Simulation summary

Q: What does r2SCAN+rVV10//rev-vdW-DF2 give for the reaction Ir(CH2CHCHCH2)(Cp)* → Ir(CH2CHCCH2)(Cp)* + H* on Ir(211) (remark: the same calculation in rev-vdW-DF2 missed its lab check; the barrier may be far too high, as the path may not begin at the reactant's lowest pose)?
A: The activation energy from the adsorbed reactant is 0.69 eV and the energy of the activated complex relative to the reactant in the gas phase is -4.41 eV.

Q: What does HSE06 (partly with r2SCAN force constants) + T-matrix and Boltzmann transport give for Al$_{In}$ in GaInZnO$_4$ in R3m, no. 160 (ordered structure, neutral defects, concentration 1 × 10²⁰ cm⁻³, directionally averaged) (remark: the same calculation in r2SCAN missed its lab check; the real, disordered material conducts heat much less well; probably a little high, from the phonon mesh)?
A: The reduction in lattice thermal conductivity at 300 K is 7.5 % and the 300 K thermal resistivity rise due to defects is 3.2 m K/kW.

Task: estimate the rev-vdW-DF2 result for an adlayer of atomic Cl on Mo(110) (1.12 nm² cell).
Answer: adsorbate formation energy averaged over the layer, 10.7 nm⁻², with the chemical potential set by Cl$_2$(g) -2.56 eV, adsorbate formation energy averaged over the layer, 11.6 nm⁻², with the chemical potential set by Cl$_2$(g) -2.32 eV and adsorbate formation energy averaged over the layer, 12.5 nm⁻², with the chemical potential set by Cl$_2$(g) -2.13 eV

Q: What does r2SCAN+rVV10//rev-vdW-DF2 give for the elementary step AlH(CH$_3$)$_2$Br* → Al(CH$_3$)$_2$Br* + H* on the Al-terminated (110) surface of γ-TiAl (remark: this method puts whole depositions too far uphill; a bond is so stretched that an adsorbate may be little more than its pieces; the slab's lower magnetic state isn't used)?
A: The ΔE$_r$ (each adsorbed species calculated separately) is -0.45 eV.